1. Ga2TaSbO8 (Cmmm): DFT (r2SCAN) static relative permittivity 24
2. Ba2SrB6O12 (#167): DFT (r2SCAN) static relative permittivity 7
3. TaVO5 (P4/n): DFT (r2SCAN) static relative permittivity 23
4. FeAl3 (#136): DFT (r2SCAN) static relative permittivity 40